First-principles data

CuAgSn2N2O2 in Pm, on the lattice of CuAgGe2N2O2 by PBEsol -> min. optical phonon freq. at Γ (imag. as negative) -56.28 1/cm
NbRuAl2 in P4/mmm, no. 123 by PBEsol -> atomic volume 14.8 Å^3/atom
Mg3AsCl3 in Pm-3m, no. 221 by N12 -> K0 53 GPa
MgCd2ZnSSe3 in Pm by r²SCAN (remark: without LO-TO splitting) -> top zone-centre optical mode 306 1/cm